LAK predicts that GaSbO4 (C2/m) (applied [010]–[001] shear of +0.75%) has a calculated minimum direct band gap of 2.542 eV. PBEsol gives double perovskite MgLa2GeO6 (ε_biax = -3% in the (0001) plane) (remark: doubtful) a directionally averaged hole effective mass (harmonic mean) of 1.645 m_e. PBEsol gives MnP-type PdSi (Pnma) (under 3 GPa pressure) a B0 of 187 GPa. rVV10 gives C10H6Br2AgI4N2 (P-1) (remark: doubtful: a missing or small moment may come from starting with too little spin, or none) an average DOS within approximately ±0.4 eV of the Fermi level of 0.123 states/eV per atom.